Calculated properties

4H-silicon carbide, pair made of a H interstitial defect and vanadium at the Si position, 4H polytype, charge -2, spin 1, on the quasi-cubic site of Si, about Cs symmetry, nucleus: Si with 4 C at 1.82 to 1.90 Å, 3.11 Å from the atom with the most spin, mean of 2 alike / hybrid DFT (HSE06) (remark: the isotropic part lacks core polarization) / weakest principal silicon-29 hyperfine coupling -14.9 MHz / median-magnitude eigenvalue of A(²⁹Si) -15.1 MHz / largest-magnitude principal component of A(²⁹Si) -17.8 MHz
zircon-type hafnium silicate, Ni at the Hf position, charge -2, spin 1, about C2v symmetry, nucleus: Si with 4 O at 1.61 to 1.64 Å, 3.45 Å from the atom with the most spin, mean of 2 alike / hybrid DFT (HSE06) (remark: the isotropic part lacks core polarization) / weakest principal silicon-29 hyperfine coupling -2.28 MHz / median-magnitude eigenvalue of A(²⁹Si) -2.53 MHz / largest-magnitude principal component of A(²⁹Si) -4.05 MHz
disilicon dinitride oxide [Cmc2<sub>1</sub>, orthorhombic], O-F pair (O<sub>N</sub>–F<sub>O</sub>), charge +1, spin 1/2, about C1 symmetry, nucleus: Si with 2 N at 1.71 Å and 1 O at 1.86 Å, with the most spin / hybrid DFT (HSE06) (remark: this charge is never the stable one; the isotropic part lacks core polarization) / weakest principal silicon-29 hyperfine coupling -1322 MHz / median-magnitude eigenvalue of A(²⁹Si) -1327 MHz / largest-magnitude principal component of A(²⁹Si) -1499 MHz
beta-silicon nitride, Mg-B pair (Mg<sub>Si</sub>–B<sub>Si</sub>), charge -2, spin 1/2, about Cs symmetry, nucleus: Si with 4 N at 1.72 to 1.74 Å, 1.74 Å from the atom with the most spin / hybrid DFT (HSE06) (remark: the isotropic part lacks core polarization) / weakest principal silicon-29 hyperfine coupling 30.1 MHz / median-magnitude eigenvalue of A(²⁹Si) 32.3 MHz / largest-magnitude principal component of A(²⁹Si) 33.3 MHz